Calculations on Li₂Ag₄Te₃ (P3m1) with r2SCAN+D4 yield a net magnetic moment of 0.0 μB/atom.

With r2SCAN+rVV10, we obtain for Cs₂CdGeS₄ (Pca2₁) a net magnetic moment of 0.0 μB/atom.

Calculations on YRu₃B₂ (P6/mmm) with r2SCAN yield a net magnetic moment of 0.0 μB/atom.

With r2SCAN+U, we obtain for LaLuV₂O₆ (Pmn2₁) a net magnetic moment of 0.0 μB/atom.